Computed values

| compound | symmetry | system | functional | remark | equilibrium activation energy for diffusion by the W vacancy mechanism, relative to its most stable site (W-rich limit) [eV] | equilibrium activation energy for diffusion by the W vacancy mechanism, relative to its most stable site (Si-rich limit) [eV] |
|---|---|---|---|---|---|---|
| WSi2 | I4/mmm, #139 | Hf solute, element-rich limits at μi = μi(pure element) or where a vacancy formation energy reaches zero, other compounds neglected | r²SCAN | this method missed its lab check; may not be converged with the cell's size; this route is in doubt | 10.15 | 9.21 |